DFT results

C18H12N6O4Zn (C2) by r²SCAN+rVV10 -> m*_DOS,h 5.9 m0, effective density of states at the valence band edge at 300 K 3.6e+20 cm⁻³, valence-band separation E_v1 − E_v2 0.02 eV
AlCsH₂ (Cmcm) by DFT-r2SCAN -> m*_DOS,h 1.2 m0, effective density of states at the valence band edge at 300 K 3.4e+19 cm⁻³, valence-band separation E_v1 − E_v2 1.60 eV
In₂Te₃ (C2/m) by r²SCAN+rVV10 -> m*_DOS,h 1.5 m0, effective density of states at the valence band edge at 300 K 4.4e+19 cm⁻³, valence-band separation E_v1 − E_v2 0.00 eV
NaGeAsSe3 (P21/m) by r²SCAN+rVV10 -> m*_DOS,h 1.5 m0, effective density of states at the valence band edge at 300 K 4.6e+19 cm⁻³, valence-band separation E_v1 − E_v2 0.34 eV
IrAlCl₆ (C2) by r²SCAN+rVV10 -> m*_DOS,h 3.3 m0, effective density of states at the valence band edge at 300 K 1.5e+20 cm⁻³, valence-band separation E_v1 − E_v2 0.16 eV
PtFeCl₆ (C2/c) by r²SCAN+U+rVV10 -> m*_DOS,h 25 m0, effective density of states at the valence band edge at 300 K 3.1e+21 cm⁻³, energy offset ΔE to the next same-spin valence band 0.47 eV
MnAu2F8 (P-1) by r²SCAN+U+rVV10 -> m*_DOS,h 13 m0, effective density of states at the valence band edge at 300 K 1.2e+21 cm⁻³, energy offset ΔE to the next same-spin valence band 0.33 eV
C₈H₆AgN₃O₂ (P2₁/c) by r²SCAN+rVV10 -> m*_DOS,h 7.9 m0, effective density of states at the valence band edge at 300 K 5.5e+20 cm⁻³, valence-band separation E_v1 − E_v2 0.00 eV
Ge₄Se₃S (P1̄) by r²SCAN+rVV10 -> m*_DOS,h 1.3 m0, effective density of states at the valence band edge at 300 K 3.5e+19 cm⁻³, valence-band separation E_v1 − E_v2 0.59 eV
Al₄P₆S₁₈ (C2) by r²SCAN+rVV10 -> m*_DOS,h 3.2 m0, effective density of states at the valence band edge at 300 K 1.4e+20 cm⁻³, valence-band separation E_v1 − E_v2 0.01 eV
NpRbH₂Br₈ (P1̄) by r²SCAN+rVV10 -> m*_DOS,h 7.3 m0, effective density of states at the valence band edge at 300 K 5e+20 cm⁻³, energy offset ΔE to the next same-spin valence band 0.22 eV
TiHfS₄ (P2/m) by r²SCAN+rVV10 -> m*_DOS,h 2.7 m0, effective density of states at the valence band edge at 300 K 1.1e+20 cm⁻³, valence-band separation E_v1 − E_v2 0.00 eV